Computed values

Task: estimate the r2SCAN+rVV10 result for rhombohedral intermetallic CaLaNi2 (No. 160).
Answer: bulk modulus 38 GPa

Q: What does r2SCAN+rVV10 give for tetragonal Cs2K2OBr2 (No. 139)?
A: The hole mass (in the ab plane) is 1.5 m_e.

Task: estimate the r2SCAN+rVV10 result for CsTiSbO4 (P21/m).
Answer: mean electron mass 1.90 m_e

Task: estimate the r2SCAN meta-GGA result for tetragonal intermetallic Ca2Mg (No. 139).
Answer: absorption of a small sphere in water (400 to 700 nm) 54 μm²/μm³ and absorption of a small sphere in water (700 to 1350 nm) 4.8 μm²/μm³

Q: What does r2SCAN meta-GGA give for MnIrZn2 (I4/mmm) (remark: metallic, and in good metals electrons carry most of the heat)?
A: The electronic thermal conductivity by Wiedemann Franz at 300 K (PBEsol) is 77 W/(m K), the bulk over shear modulus is 2.54, the longitudinal sound speed is 4.66 km/s, the transverse sound speed is 2.37 km/s, the mean sound speed is 2.66 km/s, the Debye temperature is 330 K and the minimum lattice thermal conductivity is 0.91 W/(m K).

Q: What does r2SCAN meta-GGA give for hexagonal yttrium iridium aluminum germanide Y3IrAl3Ge2 (No. 189)?
A: The absorption of a small sphere in water (400 to 700 nm) is 9.3 μm²/μm³ and the absorption of a small sphere in water (700 to 1350 nm) is 2.8 μm²/μm³.

Task: estimate the r2SCAN + SOC result for alpha-BeSO4.
Answer: valence spin splitting 0.00 meV and conduction spin splitting 0.00 meV

Task: estimate the r2SCAN meta-GGA result for HoPdSb (F-43m).
Answer: electron density of states mass 2.4 m_e, effective density of conduction states at 300 K 9.4e+19 per cm³, distance to the next conduction band 1.89 eV, hole mass 0.21 m_e, hole density of states mass 0.62 m_e and effective density of valence states at 300 K 1.2e+19 per cm³

Task: estimate the r2SCAN meta-GGA result for monoclinic copper vanadium selenide CuV2Se4 (No. 6).
Answer: elastic constant (C11) 120 GPa, elastic constant (C12) 42.3 GPa, elastic constant (C13) 35.1 GPa, elastic constant (C22) 95.3 GPa, elastic constant (C23) 39.4 GPa and elastic constant (C33) 109 GPa

Q: What does r2SCAN shifted to the HSE06 gap give for tetragonal lithium zinc gallium selenide LiZn2GaSe4 (No. 121)?
A: The refractive index at long wavelengths is 2.40, the electronic permittivity is 5.76, the refractive index at 589 nm is 2.55, the birefringence at long wavelengths is 0.010, the birefringence at 589 nm is 0.018 and the onset of direct absorption at 1 per μm is 2.82 eV.

Q: What does HSE06 hybrid DFT give for Hg3BeSe4 (I-42m)?
A: The calculated band gap is 0.80 eV.

Task: estimate the r2SCAN+U result for Suzuki-type Na6FeCl8.
Answer: Curie Weiss temperature -2.1 K

Q: What does r2SCAN meta-GGA give for Ba2Mg4GeSi3 (P-4m2)?
A: The plasma frequency is 4.24 eV, the rms Fermi velocity is 8.87 ×10⁵ m/s, the resistivity times mean free path is 27.8 ×10⁻¹⁶ Ω m², the lowest plasma frequency is 0.49 eV, the highest plasma frequency is 5.18 eV and the resistivity times mean free path along best axis is 18.7 ×10⁻¹⁶ Ω m².

Task: estimate the r2SCAN meta-GGA result for tetragonal intermetallic SrZn2In2 (No. 139).
Answer: states at the Fermi level per eV per atom of its element (Sr 4d) 0.39, states at the Fermi level per eV per atom of its element (Zn 3d) 0.010, states at the Fermi level per eV per atom of its element (In 5s) 0.044 and states at the Fermi level per eV per atom of its element (In 5p) 0.48

Task: estimate the r2SCAN meta-GGA result for orthorhombic scandium manganese iron germanide Sc2MnFeGe2 (No. 72).
Answer: elastic constant (C11) 224 GPa, elastic constant (C12) 50.6 GPa, elastic constant (C13) 12.9 GPa, elastic constant (C22) 201 GPa, elastic constant (C23) 43.3 GPa and elastic constant (C33) 224 GPa

Q: What does r2SCAN meta-GGA give for Sr4PtAu (P4/mmm) (remark: metallic, and in good metals electrons carry most of the heat)?
A: The electronic thermal conductivity by Wiedemann Franz at 300 K is 17 W/(m K), the bulk over shear modulus is 3.65, the longitudinal sound speed is 2.68 km/s, the transverse sound speed is 1.20 km/s, the mean sound speed is 1.36 km/s, the Debye temperature is 123 K and the minimum lattice thermal conductivity is 0.26 W/(m K).